First-principles data

compound, system, functional, remark, "Pt 4f7/2 BE (vs. E_F, one-point calibration to experiment) [eV]", Pt 4f7/2 CLS relative to the substrate component [eV]
(111) surface of platinum with 25% of its fcc hollows occupied by oxygen in a 2×2 superstructure, "surface Pt atom (bonded to 9 Pt, and to C of the adsorbate; 1.0 Å below the adsorbate-free surface's top heavy atom; one of 2 alike) beside the adsorbed product of the step Ru(dmbd)(CO)3 → Ru(dmbd)(CO)2* + CO* (dmbd = 2,3-dimethylbutadiene), surface coverage 0.94 nm⁻²", RPBE ΔSCF on r²SCAN+rVV10 geometries, "its lab check passed, but had no case like this; the program warned about the relaxation's electronic state; the product may have lower forms", 71.36, 0.29